DFT results

compound  space group  system  functional  result
CoGeZr  Pnma  -  DFT-r2SCAN  density 7.90 g/cm³; energy above competing phases -54 meV/atom; cohesive energy 5.44 eV/atom; states at Fermi level 0.64 per eV per atom
chalcopyrite AuInTe2  -  -  r²SCAN with spin-orbit coupling  inversion energy by r2SCAN (negative if inverted) -0.51 eV
dimorphite (tetraarsenic trisulfide)  Pnma  -  r²SCAN+rVV10  net moment 0.0 μB per atom
strontium dialuminate  C2/c  -  G0W0@r²SCAN, before the exciton  calculated band gap by G0W0, before the exciton 6.96 eV
Ti6SnBi  Pm-3  -  DFT-PBEsol  shear modulus 24 GPa; Young's modulus 67 GPa
CaCo2H6  P6/mmm  -  DFT-r2SCAN  density 3.82 g/cm³; energy above competing phases 90 meV/atom; cohesive energy 3.07 eV/atom; states at Fermi level 0.28 per eV per atom
L10 MnPd  -  (110) surface  DFT-r2SCAN  work function 4.1 eV
Co5GaMn6  Cmmm  -  DFT-r2SCAN  shear modulus 100 GPa; Young's modulus 245 GPa
keutschite (AgAsCu2S4)  -  -  DFT-r2SCAN  energy of formation -0.2 eV per atom
MgO6Y2Zr  P21/c  -  DFT-r2SCAN  shear modulus 79 GPa; Young's modulus 204 GPa
Ca2HfO4  Pbam  -  GW (G0W0@r²SCAN)  calculated band gap 6.3 eV
H4LaTh  I41/amd  -  r²SCAN, harmonic  lowest optical phonon at Γ (negative if imaginary) by r2SCAN 97 cm⁻¹; highest phonon at Γ without the LO shift by r2SCAN 1153 cm⁻¹; lowest phonon among the waves that double the cell (negative if imaginary) by r2SCAN 60 cm⁻¹; most imaginary phonon (negative, or 0 if there is none) by r2SCAN 0 cm⁻¹; top of the phonon spectrum by r2SCAN 1153 cm⁻¹; mean phonon frequency by r2SCAN 662 cm⁻¹